First-principles data

Formula	Symmetry	Case	Functional	Remark	Result	measured
ZrTaMn	Imma	(010) plane strained biaxially by -1%	DFT (PBEsol)	-	density of states within about 0.2 eV of the Fermi energy 0.777 states/eV per atom	-
TiVO₄	I4̄m2	(001) plane strained biaxially by +3.6%	DFT-LDA	-	density of states within about 0.2 eV of the Fermi energy 0.553 states/eV per atom; spin polarisation near the Fermi level 79.48 %; max. atomic spin moment ms 0.565 Bohr magnetons; ΔE vs. the undeformed cell 29.24 meV atom⁻¹; average in-plane stress (tensile positive) 12.46 GPa	-
Ba₄MgCdSn₂	R3̄m	-	DFT (PBE)	-	density of states within about 0.2 eV of the Fermi energy 0.240 states/eV per atom	-
cubic Laves phase YAl₂	-	-	DFT (PBEsol)	-	density of states within about 0.2 eV of the Fermi energy 0.599 states/eV per atom; temperature of fusion (T_fus) 1782 K	melting point = 1455 °C (congruent)
Sr2ZnOsO6	Fm-3m	on the lattice of Sr2CdOsO6	DFT (PBEsol)	-	density of states within about 0.2 eV of the Fermi energy 0.392 states/eV per atom; spin polarisation near the Fermi level 88.70 %; max. atomic spin moment ms 1.296 Bohr magnetons	-
TaZrSe2	P-6m2	-	rev-vdW-DF2	-	density of states within about 0.2 eV of the Fermi energy 0.975 states/eV per atom; mean magnitude of the group velocity on the Fermi surface 2.564 10⁵ m/s	-
Hf₃NiSi₄	Pm	at the lattice parameters of Ti₃NiSi₄	DFT (PBE)	-	density of states within about 0.2 eV of the Fermi energy 0.406 states/eV per atom	-
VSnPtSe₆	P3m1	+1.5% uniaxial deformation along [112̄0]	r²SCAN+rVV10	-	density of states within about 0.2 eV of the Fermi energy 0.257 states/eV per atom; spin polarisation near the Fermi level 63.56 %; max. atomic spin moment ms 1.656 Bohr magnetons	-
NiO	Fm-3m	-2.4% biaxial strain in the (001) plane	LDA (VWN)	doubtful	density of states within about 0.2 eV of the Fermi energy 0.955 states/eV per atom; mean magnitude of the group velocity on the Fermi surface 4.082 10⁵ m/s	-
Ni2In-type MnNiGe	-	-	DFT-LDA	-	density of states within about 0.2 eV of the Fermi energy 0.724 states/eV per atom; spin polarisation near the Fermi level -14.75 %; max. atomic spin moment ms 2.557 Bohr magnetons	-
MnRhGe	P6̄2m	-2% uniaxial deformation along [11̄00]	DFT (PBEsol)	-	density of states within about 0.2 eV of the Fermi energy 0.518 states/eV per atom; spin polarisation near the Fermi level -36.04 %; max. atomic spin moment ms 3.469 Bohr magnetons; ΔE vs. the undeformed cell 2.605 meV atom⁻¹; uniaxial stress (+ tensile, − compressive) -2.719 GPa	-
Ge₂SiC	Pmm2	at a pressure of 6 GPa	DFT (PBEsol)	-	density of states within about 0.2 eV of the Fermi energy 0.141 states/eV per atom	-